DFT results

At the DFT (r2SCAN) level, Ca4Ir4SO13 (space group P1) (middle pair) (remark: doubtful: the reference from which the result counts may be unsound) shows an E_int of the pair (< 0 for attraction) of -0.393 eV.
At the hybrid DFT (HSE06) level, PdNi₂B (space group Cmcm, No. 63) (remark: doubtful: it includes the strain energy of another functional's geometry) shows an E_form of -0.19 eV per atom.
At the hybrid DFT (HSE06) level, Nb substituting for Ir in IrN2 (space group P21/c) (6.25% Nb) shows a lattice constant a of 4.819 angstrom, a cell length b of 4.886 angstrom, a cell length c of 4.851 angstrom, an average distance from the impurity site to the 6 nearest atoms of 2.118 angstrom and a lattice volume change on a per-atom basis of 0.908 %.
According to DFT-PBEsol, a Pb_In center in Cu₁₇In₂ (space group R3̄m, No. 166) (site fraction 1/4) has a D(E) averaged from about 0.4 eV below to about 0.4 eV above EF of 0.351 states/eV per atom.
According to DFT (LDA), Ti substituting for Mn in TaMn4Rh (space group F-43m) (1 in 16) (remark: doubtful: it includes the strain energy of another functional's geometry) has a ΔE_sub of 0.16 eV.
At the PBEsol+DMFT level, MgPdF₄ (space group Cmmm, No. 65) shows a largest long-lived d-shell local moment in the paramagnetic state of 1.856 μ_B and a largest unscreened (instantaneous) d-shell local moment of 1.892 μ_B.
According to PET-OMat-S+D3(BJ) (machine-learned potential), LiAlP₂S₆ (space group C2/c, No. 15) has a cell volume per atom of 19.6 Å3/atom.
At the hybrid DFT (HSE06) level, a neutral Si_W center (15-fold site) in W₉NiSi₆ (space group C2, No. 5) (32-atom simulation cell, with respect to the elemental phases) (remark: doubtful: it includes the strain energy of another functional's geometry) shows a defect formation energy of 1.31 eV.
At the DFT-PBEsol level, Fe₆CoPd₃Ni₂ (space group P4mm, No. 99) shows a D(E) averaged from about 0.4 eV below to about 0.4 eV above EF of 0.862 states/eV per atom, a spin polarization near the Fermi level of -55.45 %, an arithmetic mean of the Voigt and Reuss shear moduli of 85.65 GPa, a polycrystalline Young's modulus (Hill) of 224.9 GPa, an elastic stiffness c11 of 327.3 GPa and an elastic stiffness c12 of 86.73 GPa.
According to SOGGA, a neutral Nᵢ center in BaPtAuAs₂ (space group P4/nmm, No. 129) (30-atom simulation cell) has a D(E) averaged from about 0.4 eV below to about 0.4 eV above EF of 0.344 states/eV per atom.
At the r2SCAN+rVV10 level, a (110)-oriented Ti₅Ru₄Rh surface (space group P4/mmm, No. 123) (film 8.6 angstroms in thickness) shows an electron work function of 4.64 eV.
At the hybrid DFT (HSE06) level, LuScMn3FeC4 (space group C2) shows a calculated bandgap of 0.00 eV.
At the hybrid DFT (HSE06) level, Sr₃OsO₆ (space group P1̄, No. 2) shows a D(E) averaged from about 0.4 eV below to about 0.4 eV above EF of 0.028 states/eV per atom, a spin polarization near the Fermi level of 99.98 % and a maximum site-projected spin moment of 1.087 μ_B.
According to MACE-MPA-0 (machine-learned potential), La₄Sn₂O (space group I4/mmm, No. 139) (remark: without LO-TO splitting) has an ω_max(Γ) of 283 cm⁻¹.
At the DFT (r2SCAN) level, Y₂PdGe (space group P2₁/m, No. 11) shows a cell volume per atom of 23.0 Å3/atom.
At the PBEsol+DMFT level, Pt₃Ni₄ (space group R3m, No. 160) shows a largest long-lived d-shell local moment in the paramagnetic state of 0.473 μ_B and a largest unscreened (instantaneous) d-shell local moment of 1.068 μ_B.
At the DFT (LDA) level, the (010) surface of Sc4STe5 (space group C2/m) (7.8 Å film) shows a conduction band minimum below the vacuum level of 4.76 eV.
At the DFT (LDA) level, a Nb_Zr center (next to 6 S) in a sheet of ordered Hf₀.₆Zr₀.₄S₁.₆Te₀.₄ (site fraction 1/4) shows a calculated energy separation between the highest filled and lowest empty states of 0.000 eV.
At the DFT (r2SCAN) level, vanadium on the Zr site (next to 4 Hf, 4 Zn and 4 Zr) in HfZr₄Zn₃ (space group P4/mmm, No. 123) (site fraction 1/16) (remark: doubtful) shows a net spin magnetisation per cell of 2.126 μ_B and a maximum site-projected spin moment of 2.311 μ_B.
At the r2SCAN+rVV10 level, a (101̄0)-oriented LaNiAl₄Ge₂ surface (space group R3̄m, No. 166) (film 5.9 angstroms in thickness) shows a surface energy σ of 1.62 J m⁻².
According to DFT-PBEsol, a Fe_Al center in Ta₂AlC MAX phase (space group P6₃/mmc, No. 194) (site fraction 1/8) (remark: doubtful) has a net spin magnetisation per cell of 2.958 μ_B.
According to r2SCAN+SOC, Bi substituting for Ge (site 2 of 2) in Zn3Ga2Ge3N8 (space group Cmm2) (1 in 6) has a ΔE_sub of 4.45 eV.
According to optB86b-vdW, the (100) surface of Be2Y2SiO7 (space group P-421m) (10.9 Å film) has a conduction band minimum below the vacuum level of 2.03 eV.
At the DFT (LDA) level, a (101̄0)-oriented Ti₃Co₂Ga₃ surface (space group P6̄2m, No. 189) (film 11.4 angstroms in thickness) shows an electron work function of 4.18 eV.
According to AM05, FeNi₃B₂ (space group C2, No. 5) has a D(E) averaged from about 0.4 eV below to about 0.4 eV above EF of 0.717 states/eV per atom, a spin polarization near the Fermi level of -25.47 % and a maximum site-projected spin moment of 1.844 μ_B.
According to DFT (LDA), the (010) surface of MgHgZnS3 (space group Imm2) (6.0 Å film) has a calculated lowest direct band-gap energy E_dir of 1.545 eV.
At the PET-MAD-S 1.6 (machine-learned potential) level, an I_Se center (site 3 of 3) in NbMo₃S₂Se₆ (space group P6̄m2, No. 187) (site fraction 1/18) (remark: doubtful: it includes the strain energy of another functional's geometry) shows a ΔE_sub of 1.36 eV.
According to MACE-MPA-0 (machine-learned potential), a Bi_Zn center in ZnGaAlS₄ (space group I4̄, No. 82) (site fraction 1/5) has a ΔE_sub of 2.13 eV.
According to vdW-DF3-opt2, the (100) surface of Sr2CuO2ClBr (space group I4mm) (9.8 Å film) has an electron work function of 4.54 eV.
At the evGW0@PBEsol level, a neutral P_In center in ordered In₀.₂₅Ga₀.₇₅P₀.₇₅As₀.₂₅ (space group Pm, No. 6) (32-atom simulation cell) shows a calculated energy separation between the highest filled and lowest empty states of 0.726 eV.
At the DFT-PBEsol level, a (112̄0)-oriented AgCu₃Ni₂Sn₂ surface (space group R3̄m, No. 166) (film 4.3 angstroms in thickness) shows a surface energy σ of 1.16 J m⁻².
According to r2SCAN+D3(BJ)-ATM, a S_Te center (next to 4 Hg) in ordered Cd₀.₅Hg₀.₅Se₀.₅Te₀.₅ (space group P4̄m2, No. 115) (site fraction 1/8) has a ΔE_sub of -0.14 eV.